DFT results

La2IrCu in P21/m by r2SCAN -> second-order elastic constant C11 80.4 GPa, second-order elastic constant C12 66.1 GPa, second-order elastic constant C13 50.0 GPa, second-order elastic constant C22 101 GPa, second-order elastic constant C23 65.8 GPa, second-order elastic constant C33 91.9 GPa
Ru2TiSn in P4/mmm by r2SCAN -> imaginary part of the interband dielectric function at 3 eV 27, imaginary part of the interband dielectric function at 5 eV 10
Na2ZrGeO5 in P21/c by r2SCAN -> valence-band separation Ev1 − Ev2 0.00 eV
NdCo2Ge2 in I4/mmm by r2SCAN (remark: With all its spins parallel, the crystal lies 32 meV per spin above this order in r2SCAN, which is far less than in the model. So its spins don't follow the model, and none of these values can be relied on) -> mean atomic spin moment of cobalt including its induced spin density 0.97 μB